Calculated properties

r²SCAN + T-matrix and Boltzmann transport run on diamond (C), Nb_C, defect charge +1, Nb in a relaxed off-site position, scattering by free carriers excluded (remark: this method missed its lab check on dopants that give free carriers) finished: threshold defect concentration (lowering the lattice thermal conductivity at 300 K by 10%) = 9.4e+17 cm⁻³, threshold defect concentration (lowering the lattice thermal conductivity at 300 K by 50%) = 1.4e+19 cm⁻³